{"formula": "InGaZnO4", "sg": "P2/m", "case": "Al on Zn's site next to interstitial O, Ga and Zn ordered in rows, charge -1, on the O site with 2 Ga at 1.89 to 1.90 Å and 2 Zn at 1.99 to 2.34 Å, atom: Zn with 6 O at 2.00 to 2.23 Å, 2.0 Å from the defect", "xc": "PBEsol ΔSCF on r2SCAN geometries", "remark": "such values missed their lab check, which had only other elements", "ΔBE(Zn 2p) vs. defect-free bulk [eV]": -0.66}